compound; system; functional; average germanium–host bond length (germanium in the second atomic layer) [Å]; mean length of the Ge atom's bonds to the host (in the third atomic layer (between the dimer rows)) [Å]; mean length of the Ge atom's bonds to the host (in the fourth atomic layer (between the dimer rows)) [Å]; mean length of the Ge atom's bonds to the host (in the fourth atomic layer (under a dimer row)) [Å]; average Ge–host bond length for Ge in the sixth atomic layer [Å]; mean length of the Ge atom's bonds to the host (in the ninth atomic layer) [Å]
clean antimony-terminated silicon (001) surface, 2×1; neutral Ge atom on Si's site, 2.36 nm² cell; r²SCAN+rVV10; 2.50; 2.41; 2.41; 2.37; 2.39; 2.39